Simulation summary

According to r²SCAN, Li2BeCl4 (space group Pnma) has a root-mean-square displacement of Li along one axis at 298 K of 0.180 Å, a root-mean-square displacement of Be along one axis at 298 K of 0.121 Å and a root-mean-square displacement of Cl along one axis at 298 K of 0.127 Å.
According to r²SCAN, Ca$_2$GeB$_2$O$_7$ (space group P$\bar{4}$2$_1$m) has a root-mean-square displacement of Ca along one axis at 298 K of 0.074 Å, a root-mean-square displacement of Ge along one axis at 298 K of 0.057 Å, a root-mean-square displacement of B along one axis at 298 K of 0.067 Å and a root-mean-square displacement of O along one axis at 298 K of 0.074 Å.